Computed values

Compound & Space group & Theory & Result \\
\hline
Mg3Pt5 & Cmmm & DFT-r2SCAN & ⟨q$_{Bader}$⟩(Mg) 1.63 e; ⟨q$_{Bader}$⟩(Pt) -0.98 e \\
Pd7CuAg4 & P-3m1 & DFT-r2SCAN & ⟨q$_{Bader}$⟩(Pd) -0.10 e; ⟨q$_{Bader}$⟩(Cu) 0.25 e; ⟨q$_{Bader}$⟩(Ag) 0.12 e \\
ZrTiCoIr & F-43m & DFT-r2SCAN & electronic density of states N(E$_{F}$) with SO coupling 0.60 per eV per atom; E$_{coh}$ with spin-orbit coupling 5.96 eV atom⁻¹ \\
Mo$_{6}$Ta & C2/m & DFT-r2SCAN & ⟨q$_{Bader}$⟩(Ta) 0.61 e; ⟨q$_{Bader}$⟩(Mo) -0.10 e \\